DFT results

a-InGaZnO$_{4}$ (cooling rate 270 K/ps), O atom (neighbours Ga at 1.86 Å (which has 4 O), Zn at 1.96 Å (5 O), In at 2.22 Å (6 O), In at 2.30 Å (5 O); 1.55 Å from the defect) at an O vacancy (charge +2; the missing O was bonded to 3 In and 1 Zn; nearest metals In at 1.8 Å, Zn at 2.2 Å, In at 2.4 Å, In at 2.6 Å and Zn at 3.3 Å) / DFT-r2SCAN (remark: such values missed their lab check; a learned potential made the glass; includes a lasting rearrangement of the glass; the sign means little, as η is near 1) / ¹⁷O QCC (C_Q) -2.02 MHz / electric field gradient asymmetry parameter 0.86